Relaxed structures from a DFT study of these cases:
- RuO4 adsorbed on α-cristobalite SiO2(101) with 4.9 Si-H per nm²
- the reaction Si-H* + RuO4 → Si-(RuO4·H)* on α-cristobalite SiO2(101) with 4.9 Si-H per nm²

They can include metastable forms and reference structures, such as a clean host or a free molecule. Learned potentials proposed many of the starting structures, and made any amorphous part.

A slab (H16O60RuSi32), relaxed in r2SCAN+rVV10 with the first 40 atoms held:
109
Lattice="12.8567 0 0 -2.0524 12.6918 0 0 0 25" pbc="T T F"
H 7.08 2.814 6
H 3.353 5.987 6
H -0.375 9.16 6
H 8.755 12.333 6
H 1.73 0.184 6.474
H 10.859 3.357 6.474
H 7.132 6.53 6.474
H 3.405 9.703 6.474
O 5.86 1.102 7.332
O 2.133 4.275 7.332
O 11.262 7.448 7.332
O 7.535 10.621 7.332
Si 6.589 2.542 7.355
Si 2.862 5.715 7.355
Si -0.866 8.888 7.355
Si 8.264 12.061 7.355
Si 2.254 0.294 7.843
O 9.266 0.518 7.774
Si 11.383 3.467 7.843
O 5.539 3.691 7.774
Si 7.656 6.64 7.843
O 1.812 6.864 7.774
Si 3.929 9.813 7.843
O 10.942 10.037 7.774
O 0 2.816 7.898
O 9.129 5.989 7.898
O 5.402 9.162 7.898
O 1.675 12.335 7.898
Si 5.232 0.017 8.345
O 2.383 1.84 8.29
Si 1.505 3.19 8.345
O 11.512 5.013 8.29
Si 10.634 6.363 8.345
O 7.785 8.186 8.29
Si 6.907 9.536 8.345
O 4.058 11.358 8.29
O 7.806 2.577 8.414
O 4.078 5.75 8.414
O 0.351 8.923 8.414
O 9.48 12.096 8.414
Si 9.104 1.719 8.845
Si 5.376 4.892 8.844
Si 1.649 8.064 8.845
Si 10.778 11.239 8.845
O 10.408 2.673 8.865
O 6.68 5.846 8.865
O 2.953 9.019 8.865
O -0.774 12.193 8.865
O 5.261 0.648 9.834
O 1.545 3.815 9.834
O 10.666 6.993 9.834
O 6.94 10.165 9.834
O 8.9 1.128 10.331
O 5.171 4.298 10.329
O 1.449 7.462 10.33
O 10.575 10.647 10.331
Si 4.691 0.39 11.321
O 0.211 2.139 11.339
Si 0.977 3.561 11.32
O 9.355 5.299 11.335
Si 10.103 6.731 11.321
O 5.613 8.47 11.319
Si 6.369 9.899 11.318
O 1.871 11.66 11.326
O 3.661 1.562 11.731
O -0.051 4.746 11.704
O 9.065 7.898 11.727
O 5.332 11.068 11.722
Si 9.504 1.288 11.822
Si 5.782 4.459 11.816
Si 2.054 7.645 11.817
Si -1.681 10.813 11.822
O 10.971 0.62 11.906
O 7.249 3.792 11.895
O 3.517 6.973 11.924
O -0.217 10.14 11.915
O 9.656 2.843 12.242
O 5.933 6.016 12.228
O 2.201 9.204 12.204
O -1.527 12.37 12.235
Si 12.478 1.017 12.348
Si 8.755 4.184 12.346
Si 5.035 7.356 12.343
Si 1.294 10.538 12.342
O 5.895 0.409 12.4
O 2.175 3.596 12.404
O 11.309 6.769 12.399
O 7.566 9.924 12.404
O 8.509 0.53 12.839
Si 3.492 2.748 12.829
O 4.796 3.703 12.842
Si -0.234 5.916 12.813
Si 8.888 9.084 12.824
O 10.178 10.061 12.842
Si 5.16 12.253 12.82
O 1.061 6.896 12.855
H 12.519 1.519 13.73
H 8.788 4.691 13.725
H 5.106 7.866 13.72
H 1.35 11.032 13.725
H 3.308 2.202 14.178
H -0.412 5.346 14.151
H 8.711 8.535 14.172
H 4.98 11.704 14.167
O 3.187 5.642 14.791
O 2.806 8.356 15.074
Ru 2.575 6.851 15.792
O 0.937 6.595 16.078
O 3.398 6.811 17.259

A slab (H16O60RuSi32), relaxed in r2SCAN+rVV10 with the first 40 atoms held:
109
Lattice="12.8567 0 0 -2.0524 12.6918 0 0 0 25" pbc="T T F"
H 7.08 2.814 6
H 3.353 5.987 6
H -0.375 9.16 6
H 8.755 12.333 6
H 1.73 0.184 6.474
H 10.859 3.357 6.474
H 7.132 6.53 6.474
H 3.405 9.703 6.474
O 5.86 1.102 7.332
O 2.133 4.275 7.332
O 11.262 7.448 7.332
O 7.535 10.621 7.332
Si 6.589 2.542 7.355
Si 2.862 5.715 7.355
Si -0.866 8.888 7.355
Si 8.264 12.061 7.355
Si 2.254 0.294 7.843
O 9.266 0.518 7.774
Si 11.383 3.467 7.843
O 5.539 3.691 7.774
Si 7.656 6.64 7.843
O 1.812 6.864 7.774
Si 3.929 9.813 7.843
O 10.942 10.037 7.774
O 0 2.816 7.898
O 9.129 5.989 7.898
O 5.402 9.162 7.898
O 1.675 12.335 7.898
Si 5.232 0.017 8.345
O 2.383 1.84 8.29
Si 1.505 3.19 8.345
O 11.512 5.013 8.29
Si 10.634 6.363 8.345
O 7.785 8.186 8.29
Si 6.907 9.536 8.345
O 4.058 11.358 8.29
O 7.806 2.577 8.414
O 4.078 5.75 8.414
O 0.351 8.923 8.414
O 9.48 12.096 8.414
Si 9.104 1.718 8.846
Si 5.376 4.893 8.841
Si 1.649 8.065 8.843
Si 10.778 11.238 8.846
O 10.408 2.673 8.865
O 6.68 5.846 8.867
O 2.954 9.018 8.865
O -0.775 12.193 8.864
O 5.267 0.64 9.837
O 1.539 3.815 9.836
O 10.662 6.984 9.838
O 6.946 10.174 9.829
O 8.898 1.127 10.332
O 5.17 4.301 10.329
O 1.442 7.465 10.324
O 10.579 10.643 10.331
Si 4.712 0.371 11.327
O 0.237 2.105 11.327
Si 0.978 3.541 11.324
O 9.367 5.272 11.337
Si 10.111 6.708 11.329
O 5.659 8.438 11.275
Si 6.388 9.885 11.315
O 1.89 11.644 11.337
O 3.695 1.555 11.738
O -0.063 4.7 11.739
O 9.064 7.863 11.745
O 5.33 11.027 11.733
Si 9.508 1.267 11.822
Si 5.785 4.455 11.811
Si 2.054 7.628 11.81
Si -1.671 10.792 11.822
O 10.98 0.61 11.888
O 7.247 3.786 11.896
O 3.527 6.959 11.873
O -0.203 10.126 11.901
O 2.211 9.182 12.218
O -1.524 12.346 12.249
Si 12.486 0.997 12.343
O 9.644 2.818 12.263
O 5.918 6.006 12.258
Si 5.034 7.361 12.294
Si 1.305 10.519 12.348
O 5.919 0.389 12.402
O 2.184 3.576 12.402
Si 8.757 4.168 12.354
O 11.32 6.745 12.4
O 7.591 9.916 12.39
O 8.529 0.484 12.836
Si 3.497 2.734 12.835
Si -0.223 5.896 12.83
O 1.079 6.856 12.832
Si 8.897 9.062 12.831
O 10.197 10.024 12.838
Si 5.173 12.217 12.827
O 4.783 3.73 12.854
H 12.517 1.512 13.72
H 8.776 4.684 13.73
H 1.349 11.016 13.73
O 5.093 8.035 13.775
H 4.435 5.588 14.149
H 3.325 2.193 14.185
H -0.402 5.36 14.182
H 8.709 8.529 14.183
H 4.988 11.677 14.178
O 4 5.85 14.978
Ru 4.228 7.651 15.417
O 2.731 8.395 15.375
O 5.359 7.719 16.644

A slab (H16O60RuSi32), relaxed in r2SCAN+rVV10 with the first 40 atoms held:
109
Lattice="12.8567 0 0 -2.0524 12.6918 0 0 0 25" pbc="T T F"
H 7.08 2.814 6
H 3.353 5.987 6
H -0.375 9.16 6
H 8.755 12.333 6
H 1.73 0.184 6.474
H 10.859 3.357 6.474
H 7.132 6.53 6.474
H 3.405 9.703 6.474
O 5.86 1.102 7.332
O 2.133 4.275 7.332
O 11.262 7.448 7.332
O 7.535 10.621 7.332
Si 6.589 2.542 7.355
Si 2.862 5.715 7.355
Si -0.866 8.888 7.355
Si 8.264 12.061 7.355
Si 2.254 0.294 7.843
O 9.266 0.518 7.774
Si 11.383 3.467 7.843
O 5.539 3.691 7.774
Si 7.656 6.64 7.843
O 1.812 6.864 7.774
Si 3.929 9.813 7.843
O 10.942 10.037 7.774
O 0 2.816 7.898
O 9.129 5.989 7.898
O 5.402 9.162 7.898
O 1.675 12.335 7.898
Si 5.232 0.017 8.345
O 2.383 1.84 8.29
Si 1.505 3.19 8.345
O 11.512 5.013 8.29
Si 10.634 6.363 8.345
O 7.785 8.186 8.29
Si 6.907 9.536 8.345
O 4.058 11.358 8.29
O 7.806 2.577 8.414
O 4.078 5.75 8.414
O 0.351 8.923 8.414
O 9.48 12.096 8.414
Si 9.104 1.719 8.846
Si 5.376 4.892 8.845
Si 1.649 8.065 8.845
Si 10.779 11.24 8.842
O 10.408 2.672 8.865
O 6.68 5.846 8.865
O 2.953 9.019 8.865
O -0.773 12.193 8.866
O 5.265 0.642 9.836
O 1.536 3.81 9.838
O 10.665 6.989 9.836
O 6.941 10.16 9.836
O 8.901 1.124 10.331
O 5.172 4.296 10.328
O 1.445 7.473 10.331
O 10.572 10.65 10.327
Si 4.709 0.357 11.323
O 0.251 2.076 11.32
Si 0.983 3.519 11.325
O 9.369 5.255 11.305
Si 10.106 6.693 11.319
O 5.63 8.441 11.312
Si 6.379 9.873 11.32
O 1.917 11.611 11.315
O 3.663 1.509 11.748
O -0.069 4.669 11.747
O 9.051 7.837 11.745
O 5.337 11.03 11.741
Si 9.511 1.267 11.82
Si 5.785 4.443 11.816
Si 2.053 7.613 11.822
Si -1.673 10.778 11.815
O 10.981 0.602 11.889
O 7.252 3.775 11.888
O 3.521 6.948 11.895
O -0.2 10.126 11.883
O 5.93 5.995 12.247
Si 12.485 0.989 12.347
O 9.656 2.816 12.258
Si 8.76 4.162 12.335
Si 5.031 7.338 12.337
O 2.197 9.163 12.263
Si 1.306 10.513 12.338
O -1.539 12.321 12.29
O 5.915 0.386 12.399
O 2.187 3.556 12.403
O 11.31 6.722 12.397
O 7.582 9.894 12.4
O 8.528 0.493 12.837
Si 3.502 2.709 12.833
O 4.8 3.673 12.834
Si -0.233 5.872 12.827
O 1.067 6.835 12.832
Si 8.892 9.04 12.825
O 10.2 9.99 12.818
Si 5.173 12.226 12.828
H 12.518 1.531 13.715
H 8.795 4.693 13.706
H 5.07 7.86 13.711
H 1.341 11.048 13.709
H 3.328 2.183 14.189
H -0.416 5.342 14.182
H 8.717 8.516 14.184
H 4.99 11.69 14.18
O -0.818 10.209 15.148
O 9.901 11.942 15.14
O 1.661 0.228 15.18
Ru -1.397 11.682 15.721
O -1.419 11.664 17.402

A slab (H16O60RuSi32), relaxed in r2SCAN+rVV10 with the first 40 atoms held:
109
Lattice="12.8567 0 0 -2.0524 12.6918 0 0 0 25" pbc="T T F"
H 7.08 2.814 6
H 3.353 5.987 6
H -0.375 9.16 6
H 8.755 12.333 6
H 1.73 0.184 6.474
H 10.859 3.357 6.474
H 7.132 6.53 6.474
H 3.405 9.703 6.474
O 5.86 1.102 7.332
O 2.133 4.275 7.332
O 11.262 7.448 7.332
O 7.535 10.621 7.332
Si 6.589 2.542 7.355
Si 2.862 5.715 7.355
Si -0.866 8.888 7.355
Si 8.264 12.061 7.355
Si 2.254 0.294 7.843
O 9.266 0.518 7.774
Si 11.383 3.467 7.843
O 5.539 3.691 7.774
Si 7.656 6.64 7.843
O 1.812 6.864 7.774
Si 3.929 9.813 7.843
O 10.942 10.037 7.774
O 0 2.816 7.898
O 9.129 5.989 7.898
O 5.402 9.162 7.898
O 1.675 12.335 7.898
Si 5.232 0.017 8.345
O 2.383 1.84 8.29
Si 1.505 3.19 8.345
O 11.512 5.013 8.29
Si 10.634 6.363 8.345
O 7.785 8.186 8.29
Si 6.907 9.536 8.345
O 4.058 11.358 8.29
O 7.806 2.577 8.414
O 4.078 5.75 8.414
O 0.351 8.923 8.414
O 9.48 12.096 8.414
Si 9.104 1.718 8.846
Si 5.376 4.893 8.841
Si 1.649 8.065 8.843
Si 10.778 11.238 8.847
O 10.408 2.673 8.865
O 6.68 5.847 8.867
O 2.954 9.018 8.865
O -0.775 12.193 8.864
O 5.267 0.639 9.837
O 1.539 3.815 9.836
O 10.661 6.983 9.838
O 6.946 10.175 9.829
O 8.898 1.128 10.332
O 5.171 4.299 10.328
O 1.441 7.464 10.323
O 10.58 10.643 10.331
Si 4.711 0.376 11.328
O 0.23 2.11 11.327
Si 0.974 3.544 11.323
O 9.359 5.277 11.339
Si 10.107 6.712 11.329
O 5.65 8.448 11.276
Si 6.386 9.891 11.314
O 1.885 11.651 11.341
O 3.697 1.565 11.735
O -0.065 4.707 11.735
O 9.064 7.87 11.743
O 5.33 11.037 11.728
Si 9.506 1.272 11.823
Si 5.783 4.46 11.811
Si 2.052 7.631 11.809
Si -1.672 10.795 11.824
O 10.977 0.613 11.892
O 7.243 3.787 11.904
O 3.525 6.959 11.874
O -0.204 10.129 11.907
O 5.922 6.014 12.245
O 2.211 9.186 12.214
O -1.526 12.35 12.247
Si 12.484 1.001 12.344
O 9.644 2.823 12.26
Si 5.032 7.365 12.292
O 5.916 0.394 12.404
O 2.177 3.578 12.403
Si 8.755 4.171 12.356
O 11.316 6.747 12.401
O 7.587 9.92 12.389
Si 1.305 10.521 12.351
O 8.525 0.492 12.838
Si 3.495 2.74 12.833
Si -0.225 5.899 12.828
O 1.076 6.862 12.833
Si 8.894 9.067 12.83
O 10.194 10.03 12.839
Si 5.171 12.223 12.828
O 4.774 3.746 12.855
H 12.518 1.515 13.721
H 8.78 4.685 13.733
H 1.354 11.013 13.734
O 5.093 8.03 13.777
H 4.347 5.582 14.122
H 3.325 2.196 14.183
H -0.403 5.36 14.179
H 8.705 8.533 14.182
H 4.987 11.678 14.176
O 3.941 5.851 14.965
Ru 4.24 7.637 15.424
O 2.768 8.429 15.415
O 5.395 7.644 16.631

A slab (H16O60RuSi32), relaxed in r2SCAN+rVV10 with the first 40 atoms held:
109
Lattice="12.8567 0 0 -2.0524 12.6918 0 0 0 25" pbc="T T F"
H 7.08 2.814 6
H 3.353 5.987 6
H -0.375 9.16 6
H 8.755 12.333 6
H 1.73 0.184 6.474
H 10.859 3.357 6.474
H 7.132 6.53 6.474
H 3.405 9.703 6.474
O 5.86 1.102 7.332
O 2.133 4.275 7.332
O 11.262 7.448 7.332
O 7.535 10.621 7.332
Si 6.589 2.542 7.355
Si 2.862 5.715 7.355
Si -0.866 8.888 7.355
Si 8.264 12.061 7.355
Si 2.254 0.294 7.843
O 9.266 0.518 7.774
Si 11.383 3.467 7.843
O 5.539 3.691 7.774
Si 7.656 6.64 7.843
O 1.812 6.864 7.774
Si 3.929 9.813 7.843
O 10.942 10.037 7.774
O 0 2.816 7.898
O 9.129 5.989 7.898
O 5.402 9.162 7.898
O 1.675 12.335 7.898
Si 5.232 0.017 8.345
O 2.383 1.84 8.29
Si 1.505 3.19 8.345
O 11.512 5.013 8.29
Si 10.634 6.363 8.345
O 7.785 8.186 8.29
Si 6.907 9.536 8.345
O 4.058 11.358 8.29
O 7.806 2.577 8.414
O 4.078 5.75 8.414
O 0.351 8.923 8.414
O 9.48 12.096 8.414
Si 9.103 1.718 8.848
Si 5.377 4.893 8.842
Si 1.651 8.066 8.846
Si 10.776 11.239 8.844
O 10.407 2.673 8.864
O 6.679 5.849 8.867
O 2.956 9.017 8.865
O -0.775 12.19 8.864
O 5.276 0.641 9.837
O 1.529 3.809 9.839
O 10.662 6.987 9.837
O 6.959 10.155 9.832
O 8.892 1.129 10.332
O 5.164 4.317 10.334
O 1.466 7.472 10.335
O 10.546 10.65 10.326
Si 4.69 0.378 11.32
O 0.166 2.136 11.331
Si 0.947 3.551 11.322
O 9.315 5.296 11.315
Si 10.077 6.722 11.316
O 5.577 8.498 11.314
Si 6.359 9.925 11.306
O 1.831 11.668 11.287
O 5.339 11.114 11.649
O 3.678 1.577 11.708
O -0.071 4.741 11.717
O 9.038 7.894 11.711
Si 9.46 1.284 11.838
Si 5.756 4.469 11.827
Si 2.008 7.679 11.842
Si -1.716 10.816 11.818
O 10.929 0.616 11.938
O 7.218 3.806 11.932
O -0.254 10.142 11.893
O 3.484 7.025 12.004
O 9.625 2.844 12.246
O 5.91 6.039 12.234
O 2.153 9.236 12.229
O -1.565 12.371 12.235
Si 8.738 4.189 12.35
Si 5.015 7.369 12.301
Si 1.244 10.577 12.332
O 5.857 0.359 12.433
Si 12.441 1.019 12.354
O 2.142 3.566 12.41
O 11.263 6.744 12.412
O 7.536 9.908 12.41
O 8.448 0.547 12.843
Si 3.474 2.738 12.823
O 4.746 3.745 12.848
Si -0.263 5.914 12.825
O 1.011 6.912 12.845
Si 8.865 9.073 12.818
O 10.147 10.057 12.837
Si 5.138 12.213 12.839
H 12.503 1.529 13.732
H 8.792 4.716 13.722
H 1.266 11.122 13.692
O 5.13 7.913 13.883
H 3.309 2.177 14.166
H -0.429 5.354 14.169
H 8.691 8.504 14.159
O 5.043 11.534 14.289
H 5.968 7.804 14.37
Ru 4.449 9.729 14.714
O 2.931 9.701 15.337
O 6.186 9.451 15.472
H 6.57 10.296 15.735

A slab (H16O60RuSi32), relaxed in r2SCAN+rVV10 with the first 40 atoms held:
109
Lattice="12.8567 0 0 -2.0524 12.6918 0 0 0 25" pbc="T T F"
H 7.08 2.814 6
H 3.353 5.987 6
H -0.375 9.16 6
H 8.755 12.333 6
H 1.73 0.184 6.474
H 10.859 3.357 6.474
H 7.132 6.53 6.474
H 3.405 9.703 6.474
O 5.86 1.102 7.332
O 2.133 4.275 7.332
O 11.262 7.448 7.332
O 7.535 10.621 7.332
Si 6.589 2.542 7.355
Si 2.862 5.715 7.355
Si -0.866 8.888 7.355
Si 8.264 12.061 7.355
Si 2.254 0.294 7.843
O 9.266 0.518 7.774
Si 11.383 3.467 7.843
O 5.539 3.691 7.774
Si 7.656 6.64 7.843
O 1.812 6.864 7.774
Si 3.929 9.813 7.843
O 10.942 10.037 7.774
O 0 2.816 7.898
O 9.129 5.989 7.898
O 5.402 9.162 7.898
O 1.675 12.335 7.898
Si 5.232 0.017 8.345
O 2.383 1.84 8.29
Si 1.505 3.19 8.345
O 11.512 5.013 8.29
Si 10.634 6.363 8.345
O 7.785 8.186 8.29
Si 6.907 9.536 8.345
O 4.058 11.358 8.29
O 7.806 2.577 8.414
O 4.078 5.75 8.414
O 0.351 8.923 8.414
O 9.48 12.096 8.414
Si 9.104 1.719 8.845
Si 5.377 4.892 8.845
Si 1.649 8.066 8.845
Si 10.778 11.239 8.845
O 10.408 2.673 8.865
O 6.68 5.847 8.865
O 2.953 9.019 8.865
O -0.774 12.193 8.865
O 5.272 0.642 9.833
O 1.536 3.817 9.836
O 10.666 6.992 9.834
O 6.934 10.166 9.835
O 8.897 1.123 10.328
O 5.185 4.29 10.331
O 1.445 7.475 10.33
O 10.573 10.648 10.331
Si 4.696 0.392 11.317
O 0.203 2.13 11.327
Si 0.961 3.557 11.319
O 9.319 5.308 11.315
Si 10.087 6.731 11.316
O 5.586 8.499 11.332
Si 6.362 9.917 11.322
O 1.873 11.663 11.335
O 3.672 1.582 11.693
O -0.071 4.731 11.72
O 9.057 7.906 11.715
O 5.338 11.097 11.727
Si 9.501 1.294 11.817
Si 5.777 4.48 11.823
Si 2.04 7.644 11.823
Si -1.684 10.812 11.822
O 10.964 0.618 11.908
O 3.503 6.971 11.922
O -0.218 10.143 11.912
O 7.235 3.802 11.956
O 9.659 2.853 12.215
O 5.924 6.041 12.204
O 2.194 9.201 12.233
O -1.532 12.368 12.239
Si 12.472 1.015 12.346
Si 8.76 4.192 12.348
Si 5.015 7.373 12.345
Si 1.29 10.541 12.348
O 5.888 0.423 12.406
O 2.158 3.585 12.407
O 11.281 6.749 12.406
O 7.564 9.933 12.403
O 8.505 0.556 12.847
Si 3.483 2.744 12.809
O 4.764 3.742 12.85
Si -0.25 5.913 12.821
O 1.037 6.894 12.84
Si 8.882 9.086 12.819
O 10.176 10.057 12.841
Si 5.158 12.277 12.83
H 12.516 1.525 13.724
H 8.855 4.695 13.725
H 5.071 7.863 13.73
H 1.336 11.044 13.729
H 3.321 2.164 14.145
H -0.423 5.36 14.168
H 8.704 8.53 14.164
H 4.978 11.724 14.176
O 6.448 2.317 14.926
O 6.58 5.07 15.052
Ru 6.02 3.679 15.818
O 4.348 3.758 15.993
O 6.722 3.572 17.343

A slab (H16O60RuSi32), relaxed in r2SCAN+rVV10 with the first 40 atoms held:
109
Lattice="12.8567 0 0 -2.0524 12.6918 0 0 0 25" pbc="T T F"
H 7.08 2.814 6
H 3.353 5.987 6
H -0.375 9.16 6
H 8.755 12.333 6
H 1.73 0.184 6.474
H 10.859 3.357 6.474
H 7.132 6.53 6.474
H 3.405 9.703 6.474
O 5.86 1.102 7.332
O 2.133 4.275 7.332
O 11.262 7.448 7.332
O 7.535 10.621 7.332
Si 6.589 2.542 7.355
Si 2.862 5.715 7.355
Si -0.866 8.888 7.355
Si 8.264 12.061 7.355
Si 2.254 0.294 7.843
O 9.266 0.518 7.774
Si 11.383 3.467 7.843
O 5.539 3.691 7.774
Si 7.656 6.64 7.843
O 1.812 6.864 7.774
Si 3.929 9.813 7.843
O 10.942 10.037 7.774
O 0 2.816 7.898
O 9.129 5.989 7.898
O 5.402 9.162 7.898
O 1.675 12.335 7.898
Si 5.232 0.017 8.345
O 2.383 1.84 8.29
Si 1.505 3.19 8.345
O 11.512 5.013 8.29
Si 10.634 6.363 8.345
O 7.785 8.186 8.29
Si 6.907 9.536 8.345
O 4.058 11.358 8.29
O 7.806 2.577 8.414
O 4.078 5.75 8.414
O 0.351 8.923 8.414
O 9.48 12.096 8.414
Si 9.104 1.719 8.846
Si 5.376 4.892 8.843
Si 1.648 8.065 8.844
Si 10.778 11.238 8.846
O 10.408 2.673 8.865
O 6.679 5.847 8.867
O 2.954 9.018 8.865
O -0.774 12.192 8.864
O 5.263 0.64 9.837
O 1.538 3.815 9.836
O 10.664 6.989 9.836
O 6.948 10.173 9.83
O 8.9 1.126 10.331
O 5.172 4.291 10.325
O 1.442 7.47 10.328
O 10.577 10.644 10.33
Si 4.704 0.373 11.326
O 0.238 2.11 11.334
Si 0.982 3.544 11.326
O 9.369 5.276 11.328
Si 10.111 6.712 11.325
O 5.621 8.461 11.273
Si 6.38 9.892 11.312
O 1.891 11.639 11.333
O 3.677 1.546 11.742
O -0.059 4.705 11.738
O 9.063 7.867 11.741
O 5.334 11.046 11.727
Si 9.512 1.275 11.82
Si 5.789 4.444 11.809
Si 2.052 7.628 11.815
Si -1.677 10.794 11.823
O 10.981 0.611 11.891
O 7.256 3.785 11.892
O 3.523 6.959 11.876
O -0.209 10.126 11.904
O 5.931 6.006 12.218
O 2.205 9.182 12.234
O -1.525 12.347 12.25
Si 12.487 1 12.347
O 9.657 2.826 12.253
Si 8.764 4.173 12.35
Si 5.035 7.348 12.274
Si 1.299 10.52 12.346
O 5.911 0.396 12.402
O 2.191 3.584 12.399
O 11.319 6.749 12.398
O 7.574 9.904 12.397
O 8.526 0.502 12.837
Si 3.502 2.736 12.835
O 4.803 3.703 12.846
Si -0.226 5.898 12.83
O 1.075 6.861 12.839
Si 8.891 9.06 12.831
O 10.186 10.03 12.836
Si 5.172 12.235 12.821
H 12.517 1.51 13.725
H 8.792 4.688 13.725
H 1.342 11.024 13.727
O 5.114 7.973 13.789
H 3.319 2.197 14.185
H -0.409 5.36 14.181
H 8.706 8.525 14.183
H 4.992 11.689 14.171
Ru 5.292 6.821 15.292
O 6.864 6.266 15.422
O 3.904 5.91 15.49
H 5.017 9.114 15.556
O 5.127 8.42 16.231

A slab (H16O60RuSi32), relaxed in r2SCAN+rVV10 with the first 40 atoms held:
109
Lattice="12.8567 0 0 -2.0524 12.6918 0 0 0 25" pbc="T T F"
H 7.08 2.814 6
H 3.353 5.987 6
H -0.375 9.16 6
H 8.755 12.333 6
H 1.73 0.184 6.474
H 10.859 3.357 6.474
H 7.132 6.53 6.474
H 3.405 9.703 6.474
O 5.86 1.102 7.332
O 2.133 4.275 7.332
O 11.262 7.448 7.332
O 7.535 10.621 7.332
Si 6.589 2.542 7.355
Si 2.862 5.715 7.355
Si -0.866 8.888 7.355
Si 8.264 12.061 7.355
Si 2.254 0.295 7.843
O 9.267 0.518 7.774
Si 11.383 3.467 7.843
O 5.539 3.691 7.774
Si 7.656 6.64 7.843
O 1.812 6.864 7.774
Si 3.929 9.813 7.843
O 10.941 10.037 7.774
O 0 2.816 7.898
O 9.129 5.989 7.898
O 5.402 9.162 7.898
O 1.675 12.335 7.898
Si 5.232 0.017 8.345
O 2.383 1.84 8.29
Si 1.505 3.19 8.345
O 11.512 5.013 8.29
Si 10.634 6.363 8.345
O 7.785 8.186 8.29
Si 6.907 9.536 8.345
O 4.058 11.358 8.29
O 7.806 2.577 8.414
O 4.078 5.75 8.414
O 0.351 8.923 8.414
O 9.481 12.096 8.414
Si 9.104 1.719 8.844
Si 5.376 4.891 8.845
Si 1.649 8.066 8.845
Si 10.779 11.239 8.844
O 10.408 2.673 8.865
O 6.68 5.846 8.865
O 2.953 9.02 8.864
O -0.774 12.193 8.865
O 5.27 0.641 9.834
O 1.536 3.818 9.835
O 10.668 6.991 9.835
O 6.934 10.165 9.835
O 8.898 1.124 10.327
O 5.178 4.289 10.33
O 1.446 7.474 10.33
O 10.575 10.647 10.33
Si 4.696 0.388 11.318
O 0.213 2.127 11.33
Si 0.966 3.557 11.32
O 9.327 5.299 11.311
Si 10.089 6.725 11.316
O 5.585 8.489 11.322
Si 6.359 9.908 11.32
O 1.873 11.659 11.333
O 3.671 1.575 11.7
O -0.069 4.728 11.722
O 9.055 7.898 11.716
O 5.332 11.084 11.728
Si 9.503 1.288 11.816
Si 5.775 4.475 11.82
Si 2.04 7.642 11.824
Si -1.684 10.809 11.823
O 10.969 0.619 11.903
O 7.237 3.801 11.937
O 3.502 6.966 11.925
O -0.219 10.139 11.916
O 9.655 2.846 12.224
O 5.922 6.035 12.204
O 2.194 9.199 12.234
O -1.531 12.364 12.242
Si 12.476 1.013 12.346
Si 8.758 4.186 12.342
Si 5.015 7.368 12.342
Si 1.29 10.538 12.348
O 5.89 0.418 12.407
O 2.167 3.59 12.402
O 11.281 6.745 12.408
O 7.558 9.922 12.404
O 8.513 0.536 12.84
Si 3.486 2.742 12.811
Si -0.249 5.91 12.822
O 1.036 6.893 12.84
Si 8.88 9.079 12.818
O 10.172 10.053 12.838
Si 5.159 12.268 12.829
O 4.776 3.728 12.853
H 12.516 1.524 13.724
H 8.841 4.699 13.718
H 5.077 7.866 13.725
H 1.339 11.043 13.729
H 3.313 2.17 14.15
H -0.421 5.357 14.169
H 8.705 8.524 14.164
H 4.979 11.72 14.177
O 6.864 2.411 14.765
O 6.526 5.128 15.068
Ru 6.296 3.623 15.787
O 4.663 3.385 16.115
O 7.157 3.568 17.231
